Calculated properties

We ran PBEsol on Ru5V4Zr (space group No. 123) and found that its volume per atom is 13.9 Å³ per atom.
We ran DD-r2SCANH on Se_Cl (site 1 of 2) in CaNa2GeCl6 (space group No. 146) (1 of 24 replaced) and found that its calculated largest gap near EF is 3.026 eV, its calculated energy of the lowest unoccupied state relative to the highest occupied state is 2.802 eV, its total magnetic moment per cell is 1 Bohr magnetons and its maximum site-projected spin moment is 0.269 Bohr magnetons.
We ran HSE06 on the (101) surface of Cu2ZnBr4 (space group I-42m) (14.9 Å film) and found that its E_surf is 0.08 J m⁻².
When Tl_Cd (site 3 of 5) in ZnCd5S5Te (space group No. 156) (1 of 20 replaced) is calculated with PBEsol (remark: doubtful: the moment doesn't fit the electron count, so bands are partly filled on this k-mesh), the calculated energy of the lowest unoccupied state relative to the highest occupied state is 0.000 eV.
When P_S (site 2 of 5) in Pt2Sn2S5Se3 (space group No. 6) (1 of 10 replaced) is calculated with HSE06+D3(BJ) (remark: doubtful: the cell isn't fully relaxed), the calculated largest gap near EF is 0.201 eV, the calculated energy of the lowest unoccupied state relative to the highest occupied state is 0.201 eV, the total magnetic moment per cell is 1 Bohr magnetons and the maximum site-projected spin moment is 0.317 Bohr magnetons.
We ran HSE06 on O_C in Mn3GeC (space group No. 140) (1 of 8 replaced) (remark: doubtful: it includes the strain energy of another functional's geometry) and found that its energy of substitution is -1.33 eV.
We ran HISS on the Ga3Co4Ta(100) surface (space group No. 139) (slab thickness = 4.1 Å) and found that its N(E) within ~0.2 eV of EF is 0.216 states/eV per atom, its spin polarization near the Fermi level is 57.72 % and its maximum site-projected spin moment is 1.766 Bohr magnetons.
When CuRb4Si2O7 (space group No. 2) is calculated with AM05+U, the maximum site-projected spin moment is 0.566 Bohr magnetons.
When Nb2Y2C3 (space group No. 2) is calculated with r2SCAN, the cell parameter a is 3.406 angstrom, the unit-cell parameter b is 5.797 angstrom and the c is 6.104 angstrom.
When the Pt2Co(001) surface (space group No. 63) (slab thickness = 3.8 Å) is calculated with LDA, the vacuum work function is 5.49 eV.
When As_Hg in hexagonal HgO (1 of 12 replaced) is calculated with r2SCAN+rVV10, the c is 8.818 angstrom, the mean distance between the dopant and its 2 nearest neighbours is 1.760 angstrom and the relative change in mean atomic volume is 0.159 %.
When HgZnCu4Ge2Se6Te2 (space group No. 38) is calculated with MN15 (remark: doubtful: it includes the strain energy of another functional's geometry), the energy of mixing ΔE_mix (reference states: Cu2HgGeSe3Te and Cu2ZnGeSe3Te, both in space group Amm2) is 8.386 meV/atom.
When the Al3In2As5(010) surface (space group No. 8) (slab thickness = 6.2 Å) is calculated with r2SCAN, the E_surf is 0.77 J m⁻².
We ran LDA on the Ga2ZnTi5(100) surface (space group No. 139) (slab thickness = 7.9 Å) and found that its vacuum work function is 3.68 eV.
We ran r2SCAN on neutral Bi_La in BiLaO3 (space group No. 148) (30-atom supercell) and found that its mean outward relaxation of the nearest neighbours around the defect is -0.031 angstrom and its maximum host-atom displacement Δr_max is 0.114 angstrom.
When the (100) surface of RbKMgH4 (space group I4mm) (6.1 Å film) is calculated with r2SCAN+rVV10, the E_surf is 0.45 J m⁻².